Computed values

HSE predicts that La2S3 [R-3c, rhombohedral] has a formation energy per atom of -2.37 eV/atom. In experiments on La2S3 (phase not stated), the formation enthalpy is -306.8 kcal/mol (298 K).